First-principles data

formula	space group	functional	result
lithium iron arsenide (Li4FeAs2)	Pma2, no. 28	r2SCAN	maximum local magnetic moment 3.23 Bohr magnetons; net magnetization 0.00 T; energy of the lowest non-ferromagnetic order relative to the ferromagnetic state -64 meV per magnetic atom
rubidium copper titanium telluride (RbCuTiTe3)	Pnna, no. 52	r²SCANh	average volume per atom 34 Å³/atom
BaNbO2N	Pma2, no. 28	a calculation of effective masses (r²SCAN on HSE06's structure, without spin-orbit coupling)	effective hole mass m_h* along the direction of smallest mass 0.19 m_0; hole effective mass in the heaviest direction 17.7 m_0; VB1–VB2 splitting at the VBM 1.17 eV; closest approach in energy of the next band to the lowest conduction band in the vicinity of the CBM 0.16 eV; smallest energy separation to the next band among states near the valence band maximum 1.03 eV; larger of the average electron and hole effective masses in r2SCAN 0.47 m_0
Cs2RuONI5	Pnma, no. 62	HSE06	calculated lowest direct bandgap 2.25 eV